Crystal	Symmetry	Case	Method	Surface formation energy [J/m²]
Ca5Ni17Ge8	Amm2	(001) surface, no spin	DFT (r2SCAN)	1.3
ThRu3Si2	P6/mmm	(11-21) surface	DFT (r2SCAN)	1.9